Crystal, Symmetry, System, Theory, Remark, Density of states within about 0.2 eV of the Fermi level [states/eV per atom], Spin polarisation near the Fermi level [%], Largest spin moment on one atom [μB]
SnReS4, C2/m, at 2 GPa, r²SCAN+rVV10, "doubtful: the run may have ended in a false, metastable or unconverged electronic or spin state", 0.430, 21.63, 0.617